DFT results

## TiSi2 [Fddd], randomly placed Al atoms on Si sites, 6.2 per 100 lattice sites, or 9% of the Si sites
LDA on PBEsol geometries results
density of states at the Fermi level: 0.44 states/(eV atom)

## bare ruthenium (0001) substrate, band of the symmetric Ta-Cl stretch of Cl bonded to Ru and Ta (mixed with the Ru-Cl stretch of Cl bonded to Ru and Ta; one mode per cell) at the reacting site after the step TaCl5 → TaCl4* + Cl*, 1.0 nm² per periodic cell
PBEsol results
remark: such values missed their lab check in r2SCAN+rVV10; the product may have lower forms
harmonic vibrational frequency: 304 cm-1

## elementary step Co(CO)* → Co* + CO* on the Si-terminated CoSi2(111) slab
r²SCAN+rVV10//rev-vdW-DF2 results
remark: this method puts whole depositions too far uphill
reaction energy at infinite separation of the adsorbed species: 0.19 eV

## Ge, substitutional Cd, at the measured lattice, charge 0, spin 1, about C3v symmetry, nucleus: Cd with 4 Ge at 2.51 to 2.57 Å, part of the defect, 2.57 Å from the atom with the most spin
r²SCAN on HSE06 geometries results
remark: probably depends on the cell's size; sensitive to the k-mesh; rough, as it's sensitive to the k-mesh; the isotropic part lacks core polarization
A_iso(¹¹¹Cd): 79.7 MHz
anisotropic ¹¹¹Cd hyperfine coupling constant b (A∥ = a + 2b): 21.1 MHz

## the aqueous oxidation of the Si-Si bond of Si(SiH3)3-SiH3 (a cluster model of silicon) by peracetic acid with HF, 3 further explicit waters, etchant at 1 mol/L, its parts already together, multistep oxidation
r²SCAN-D4/SMD//B3LYP-D4 results
remark: this method missed its lab check; the change with temperature is unreliable
lg(k/s⁻¹) per bond from Eyring theory at 80 °C and c(preassociated etchant) = 1 mol/L: -3.1

## cubic diamond (C), interstitial C, charge +1, D2 but nearly D2d symmetry, local vibrational mode: the highest of 2, mainly a stretch of C-C
PBEsol at r²SCAN's lattice results
harmonic frequency: 1861 cm-1

## ZnS, layered hexagonal, buckling suppressed by constraint, Mg dopant on 41.7% of cation sites, fully relaxed Zn28Mg20S48 supercell, one special quasi-random structure
r2SCAN results
remark: not checked against measurements
energy difference from the wurtzite phase, E − E_wurtzite: 236.6 meV per formula unit

## a single Co adatom at a close-packed step of V(110)
transition-state theory on PBEsol results
remark: the same calculation in r2SCAN+rVV10 missed its lab check on barriers; the adatom is metastable, as it's lower once it enters or rearranges the surface; functionals disagree on its spin
step-edge diffusion hop rate per path along the lower side of the step at 25 °C: 5e+06 s⁻¹
step-edge diffusion hop rate per path along the lower side of the step at 100 °C: 7e+07 s⁻¹
step-edge diffusion hop rate per path along the lower side of the step at 250 °C: 1.4e+09 s⁻¹
step-edge diffusion hop rate per path along the lower side of the step at 400 °C: 7.7e+09 s⁻¹

## α-cristobalite SiO2(101) with 4.9 single silanols per nm², band of the O-H stretch of OH bonded to Si (one mode per cell) at the reacting site after the step O-SiMe3* + SiCl4 → O-SiCl3* + SiMe3Cl (earlier: SiMe3(NMe2) binds at O-H and loses NMe2 as HNMe2), 1.6 nm² cell
rev-vdW-DF2 results
remark: not checked against measurements; the product may have lower forms
IR intensity per cell from the dynamic dipole normal to the surface: 39 km/mol

## CH2CHCHCH2 adsorbed on the Rh(211) surface precovered with 5.6 × 10^14 O atoms/cm², slab cell with a surface area of 1.07 nm²
rev-vdW-DF2 results
remark: this method missed its lab check on clean surfaces; the layer rearranges into a higher form than its reference, and a lower one may exist; the search may have missed a lower arrangement of the layer
surface binding energy of the adsorbate, Eb (negative if bound): -2.25 eV
change in adsorbate binding energy from the clean surface (positive = weakened, negative = strengthened): 0.63 eV

## H3PO4-mediated aqueous cleavage of the Si-O bond, deposited-SiO2 cluster model Si(OH)3-OC(O)CH3, 3 extra explicit H2O, [etchant] = 1 M, associative pathway
LC-ωPBE-D3(BJ)/SMD//B3LYP-D4 results
remark: this method missed its lab check; the change with temperature is unreliable
decadic logarithm of the Eyring–Polanyi rate per bond in s⁻¹ at 80 °C with etchant at 1 mol dm⁻³: 5.2
decadic logarithm of the Eyring–Polanyi rate per bond in s⁻¹ at 160 °C with etchant at 1 mol dm⁻³: 4.4

## Rh(C5H7O2)3 adsorbed on Al/Rh-terminated RhAl(110), acac: acetylacetonate
optB88-vdW//rev-vdW-DF2 results
remark: the same calculation in rev-vdW-DF2 missed its lab check
surface binding energy of the adsorbate, Eb (negative if bound): -1.60 eV

## monoclinic HfO2, Ni interstitial defect, N↑ − N↓ equivalent to 0 μB at q = +2 and 1 μB at q = +1
r2SCAN results
remark: the host also self-traps holes; such barriers missed their lab check, and real ones can be far lower
classical barrier for hole capture at charge state +1 (configuration-coordinate diagram): 0.19 eV
non-radiative hole-capture barrier by Marcus theory, starting from charge state +1: 0.17 eV

## orthorhombic Ta3N5, Au interstitial defect, at the chemical-potential limit giving the lowest formation energy, Δμ(Au) = 0 eV (elemental reference)
r²SCAN with HSE06 band edges results
remark: a lower state may be missing; not checked against measurements
charge-state +3 formation energy (EF at the VB maximum): -0.55 eV
charge-state +2 formation energy (EF at the VB maximum): 0.29 eV
charge-state +1 formation energy (EF at the VB maximum): 0.81 eV
defect formation energy at mid-gap: 1.95 eV

## alpha-Al2O3 [R-3c], interstitial Al, total magnetic moment 1 μB for q = 0 and 0 μB for q = -1, metastable configuration at q = 0
HSE06 results
remark: such energies were too low in their lab check
Franck-Condon photoionization energy for electron release from charge -1: 2.38 eV
vertical luminescence energy for valence-band hole capture, initial defect charge -1: 5.73 eV

## GaN, Cr atom occupying a Ga lattice site, neutral defect with 3 unpaired electrons, concentration 1 × 10²⁰ cm⁻³
PBEsol (partly with r²SCAN force constants) + T-matrix and Boltzmann transport results
remark: the same calculation in r2SCAN missed its lab check; leaves out scattering by the defect's spin or reorientation; from a small supercell, whose images affect the defect strongly; the force constants are rough; sensitive to a small gap between the defect's levels
mean defect-induced phonon scattering rate at 1 THz: 0.79 ns⁻¹
mean defect-induced phonon scattering rate at 1.5 THz: 5.1 ns⁻¹
mean defect-induced phonon scattering rate at 2 THz: 24 ns⁻¹
mean defect-induced phonon scattering rate at 3 THz: 89 ns⁻¹
mean defect-induced phonon scattering rate at 4 THz: 50 ns⁻¹
mean defect-induced phonon scattering rate at 6 THz: 24 ns⁻¹